Calculated properties

According to r2SCAN shifted to the HSE06 gap, Na3LiHf2Se6 (sodium lithium hafnium selenide) (C2/m) has a calculated excess of the optical onset over the energy gap of 0.59 eV, a direct absorption edge (α = 10 μm⁻¹) of 2.95 eV, a direct absorption coefficient at 589 nm of 0.00 per μm and a maximum theoretical PV efficiency for a 0.5-micrometer-thick absorber (direct absorption only) of 5.4 %. According to r2SCAN shifted to the HSE06 gap, CaAgC2O6 (C2/c) has a calculated excess of the optical onset over the energy gap of 0.00 eV, a direct absorption edge (α = 10 μm⁻¹) of 1.58 eV and a maximum theoretical PV efficiency for a 0.5-micrometer-thick absorber (direct absorption only) of 32.1 %.